DFT results

trigonal Ga3Se2S (P3m1), point defect Bi_S (site 2 of 2), 1/6 substitution by DD-RSH-CAM -> calculated largest spacing between adjacent energy levels near the Fermi level 1.151 eV, calculated highest occupied to lowest unoccupied eigenvalue gap 0.121 eV, largest on-site spin moment 0.186 μ_B
BaLa4 (I4/mmm), (101) surface, 3.7 Å film by HSEsol (remark: doubtful: it includes the strain energy of another functional's geometry) -> E_surf 0.74 J m⁻²
CsAlTe2 (C2), As substituting for Te (4-fold site), 1 in 16 by hybrid DFT (HSE06) -> calculated largest spacing between adjacent energy levels near the Fermi level 1.602 eV, calculated highest occupied to lowest unoccupied eigenvalue gap 1.302 eV, total magnetization of the cell 1 μ_B, largest on-site spin moment 0.407 μ_B
ordered W0.5Mo0.5Te0.5SSe0.5, 2D slab by DFT (r2SCAN) -> average nearest-neighbour interatomic distance 2.483 Å, distance between the outermost atomic planes 3.432 Å, a-axis lattice constant 3.305 Å, length of lattice vector b 5.718 Å, average distance between S and its 3 nearest neighbours 2.424 Å, average distance between Te and its 3 nearest neighbours 2.708 Å
hexagonal Mg2RhGa (P6_3/mmc), point defect Rh_i (q = 0), 32-atom supercell by DFT-PBEsol -> electronic DOS in a window of about ±0.4 eV centered on the Fermi energy 0.420 states/eV per atom
orthorhombic CsRb2MgBr5 (Immm), point defect Rb_Cs (q = 0), 36-atom supercell, referenced to the pure elements by DFT (r2SCAN) -> formation energy E_f 0.26 eV
LaSb, (110) film, about 15 Å thick, with Lu for the outermost La by hybrid DFT (HSE06) -> electronic DOS in a window of about ±0.2 eV centered on the Fermi energy 0.435 states/eV per atom
FeRhAl2 (P4/mmm) by DFT-PBEsol -> magnetic moment per atom 0.09 μB/atom
trigonal TiSnS3Se (P3m1) by rev-vdW-DF2 -> ΔEf -0.89 eV/atom
RhGa4 (P-421c), (001) surface, 13.0 Å film by HSE12 -> workfunction 4.56 eV
triclinic Cd3Zn3S5Se (P1), point defect V_Zn (q = 0) (site 1 of 3), 24-atom supercell, referenced to the pure elements by DFT (r2SCAN) -> formation energy E_f 3.98 eV
monoclinic ordered In0.5Ga0.5Se0.875Te0.125 (Pm) by r2SCAN0 -> calculated largest spacing between adjacent energy levels near the Fermi level 2.104 eV, calculated highest occupied to lowest unoccupied eigenvalue gap 2.104 eV
Ti2Ta2Zn (Fmmm), (100) surface, 6.9 Å film by hybrid DFT (HSE06) -> electronic DOS in a window of about ±0.2 eV centered on the Fermi energy 0.909 states/eV per atom
Zr2TiSnTe8 (P2/m) by rVV10 -> electronic DOS in a window of about ±0.4 eV centered on the Fermi energy 0.489 states/eV per atom
(010) orthorhombic Rh3GeBi2 surface (Cmc2_1), film thickness 10.1 Å by DFT (r2SCAN) (remark: doubtful: the cell, or its vacuum, may be too small for this result) -> E_surf 0.95 J m⁻²
LaGa3 (C2/m), Sn substituting for Ga (site 3 of 3), 1 in 24 by DFT (r2SCAN) -> electronic DOS in a window of about ±0.4 eV centered on the Fermi energy 0.296 states/eV per atom